Crystal; System; Theory; Remark; QCC C_Q for Zn-67 [MHz]; Asymmetry parameter of the nuclear quadrupole interaction
low-density amorphous InGaZnO₄ (5.24 g/cm³); Zn atom (bonded to 4 O at 1.89 to 2.31 Å), no defects, quench #8; r²SCAN; "such values missed their lab check; a learned potential made the glass; the sign means little, as η is near 1"; 35.2; 0.91